First-principles data

With hybrid DFT (HSE06), we obtain for tetragonal Rh6CuNiAl4 (I4/mmm) (remark: doubtful: the cell and its end members may not have kept one structure) a formation energy referenced to the P4/mmm phases of Rh3CuAl2 and Rh3NiAl2 of -6.742 meV/atom.